When hexagonal MgScGa (101̄0) in P6₃/mmc (film thickness 8.2 Å) is calculated with DFT (r2SCAN), the nearest-neighbor distance averaged over all atoms is 2.803 Å, the slab thickness between the outermost nuclei is 6.970 Å and the shortest nearest-neighbor distance is 2.747 Å.